{"compound": "monoclinic zirconium dioxide", "system": "zirconium-site aluminum adjacent to zirconium-site hafnium (AlZr–HfZr), net charge -1 e", "method": "r2SCAN meta-GGA", "Bader charge of O (one atom 3.0 Å from the defect's centre) [e]": -1.36, "Bader charge of O (one atom 3.1 Å from the defect's centre) [e]": -1.43, "Bader charge of Zr (mean over 2 atoms 3.2 Å from the defect's centre) [e]": 2.65, "Bader charge of O (one atom 3.3 Å from the defect's centre, the lower in value of 2 sorts there) [e]": -1.42, "Bader charge of O (one atom 3.3 Å from the defect's centre, the higher in value of 2 sorts there) [e]": -1.36, "Bader charge of O (one atom 3.7 Å from the defect's centre) [e]": -1.36}
{"compound": "m-hafnia", "system": "oxygen-site sulfur adjacent to hafnium-site scandium (SO–ScHf), charge state -1, at the O site coordinated by 3 Hf at 2.04–2.14 Å", "method": "r2SCAN meta-GGA", "Bader charge of O (one atom 3.2 Å from the defect's centre) [e]": -1.34, "Bader charge of Hf (one atom 3.3 Å from the defect's centre) [e]": 2.54, "Bader charge of O (mean over 2 atoms 3.4 Å from the defect's centre) [e]": -1.35, "Bader charge of O (one atom 3.5 Å from the defect's centre) [e]": -1.35, "Bader charge of O (one atom 3.8 Å from the defect's centre) [e]": -1.30, "Bader charge of O (one atom 3.9 Å from the defect's centre) [e]": -1.29}